DFT results

HSE06 predicts that a C vacancy near the interface of SiO2 on 4H-SiC(11-20) (distance to interface 2: 6.8 Å, within 4H-SiC, site coordination: 4 Si) (remark: one site in one model; a metastable level; this method missed its lab check; includes rebonding) has a vertical transition level for charge -1 to -2 above the VBM of 4H-SiC of 3.56 eV, an E(q = -2, geometry of q = -1) − E(q = -2, relaxed geometry) of 0.84 eV, a vertical transition level for charge -2 to -1 above the VBM of 4H-SiC of 2.15 eV, an E(q = -1, geometry of q = -2) − E(q = -1, relaxed geometry) of 0.57 eV and a configuration coordinate displacement ΔQ for the -1/-2 transition of 7.0 amu^½ Å.